First-principles data

Formula  Space group  Case  Theory  Seebeck coefficient S at T = 900 K and doping concentration 1e+18 cm⁻³ [μV/K]  Seebeck coefficient S at T = 900 K and doping concentration 1e+19 cm⁻³ [μV/K]  Seebeck coefficient S at T = 900 K and doping concentration 1e+20 cm⁻³ [μV/K]  Seebeck coefficient S at T = 900 K and doping concentration 1e+21 cm⁻³ [μV/K]
CsNa2Cl3·2H2O  C2/c  p-type conduction  r2SCAN+SOC  780  582  383  179